First-principles data

Ta4CuAg2 (space group Cmmm, no. 65) / PET-OMat-S (machine-learned potential) / bulk modulus B: 172 GPa
AgBC4P2N2 (space group Cmm2, no. 35) / AM05 / directionally averaged hole effective mass (harmonic mean): 1.828 m_0
Mg3ZnO4 (space group P4/mmm), -3% uniaxial strain along [100] / HSE06 hybrid DFT / calculated direct gap E_g,dir: 5.350 eV
AgYGaSn (space group Pmmm, no. 47) / r2SCAN meta-GGA / atomic volume: 21.5 A^3/atom
ordered Hg0.25Cd0.75Te (space group I-42m, no. 121) / AM05 (remark: doubtful: it includes the strain energy of another functional's geometry) / E_form: -0.35 eV per atom
Na3MnH6 (space group R-3, no. 148), -2.4% equibiaxial strain in (11-20) / HSEsol / net magnetization: 0.20 μB per atom
HfSSe (space group P3m1, no. 156), (0001)-plane biaxial strain: +2%, cell clamped out of plane / DFT-LDA / calculated energy gap: 0.72 eV
ordered In0.5Al1.5PBi (space group Cmm2, no. 35) / DFT-LDA / N(E) within ~0.2 eV of E_F: 0.053 states/eV per atom
SrScAu2Ga2 (space group P-3m1, no. 164) / HISS / lowest zone-center optical phonon frequency (negative if imaginary): 63.55 1/cm
PbAt2 (space group P6_3mc, no. 186), +2.4% [11-20] uniaxial strain / r2SCAN+rVV10 / E_strain: 1.484 meV per atom / uniaxial tensile stress (negative in compression): 0.442 GPa
AgAlSe2 (space group P-4m2, no. 115), (001)-plane biaxial strain: +1.5%, cell clamped out of plane / r2SCAN meta-GGA / calculated energy gap: 1.19 eV [observed: unstrained AgAlSe2 (chalcopyrite, I-42d): band gap = 2.55 eV]
Hf3PbO8 (space group I-42m, no. 121) / AK13 / relative permittivity ε_r (electronic contribution, averaged over directions): 5.076 / zero-frequency electronic refractive index (directional average): 2.253 / Δn (n_e − n_o): -0.136
ordered Ag2GeTe0.5S2.5 (space group Cm, no. 8) / r2SCAN meta-GGA / crystallographic density D_x: 5.036 g/cm3 / average nearest-neighbor distance ⟨d_NN⟩: 2.349 Å / cell length a: 7.153 Å / cell parameter along the b axis: 11.91 Å / length of lattice vector c: 6.700 Å / angle between the a and c axes of the conventional cell: 93.01 degrees
Ca2HfZrGe2O10 (space group P-1) / LAK (remark: doubtful: it includes the strain energy of another functional's geometry) / ΔE_mix vs. C2/c CaHfGeO5 and C2/c CaZrGeO5: -1.776 meV per atom
In5P3Sb2 (space group I-4m2) / r2SCAN meta-GGA / calculated direct gap E_g,dir: 0.191 eV
HfNb4 (space group C2/m, no. 12) / HSE06 hybrid DFT / N(E) within ~0.2 eV of E_F: 1.026 states/eV per atom
ordered ZnSe0.6S0.2Te0.2 (space group Cm, no. 8), -1% equibiaxial strain in (001) / DFT-LDA / atomic volume: 22.0 A^3/atom
Rb2KTlBr4 (space group P2/m, no. 10) / r2SCAN meta-GGA (remark: doubtful: two programs disagree under PBEsol) / directionally averaged hole effective mass (harmonic mean): 1.514 m_0
NbW2C2 (space group R-3m) / HSE06 hybrid DFT / bulk modulus B: 342 GPa
CdPb3S4 (space group R3m), at 0.5 GPa / r2SCAN+rVV10 / atomic volume: 30.9 A^3/atom
LiLaSe2 (space group P-3m1, no. 164) / G0W0+BSE / real part of the complex refractive index at 589 nm with excitonic effects: 2.780
LaYNb4Ru6 (space group I4/mmm, no. 139) / MACE-MPA-0 (machine-learned potential) / Voigt–Reuss–Hill shear modulus: 46.53 GPa / VRH-averaged elastic modulus E: 126.5 GPa / highest zone-center phonon frequency of the computed cell: 205.3 1/cm / ΔE_mix vs. P4/mmm YNb2Ru3 and P4/mmm LaNb2Ru3: 10.98 meV per atom / ν_VRH: 0.359 / polycrystalline longitudinal elastic wave velocity v_l: 4.775 km/s
ordered Zn0.5Cd0.5S (space group P-4m2, no. 115) / DFT (PBEsol) (remark: doubtful) / κ_l,avg (300 K): 14.95 W/(m·K)
SrTiO3 (space group R-3c) / HSE06+BSE / binding energy E_b of the lowest-energy direct exciton: 0.428 eV / real part of the complex refractive index at 589 nm with excitonic effects: 2.524 [observed: SrTiO3 (Pm-3m): refractive index = 2.49 (average index, visible)]